{"compound": "rock salt MgO", "system": "Pd_Mg center, neutral charge state, spin magnetic moment 2 μB", "method": "r²SCAN", "on-site force constant of Pd (in any direction) [eV/Å²]": 17.3}